- HfAuMn (I4mm), on the lattice of HfPdMn: LDA magnetization M 0.00 Bohr magnetons per atom
- Mn₃Co₄Ge (Fmmm): r2SCAN magnetization M 1.63 Bohr magnetons per atom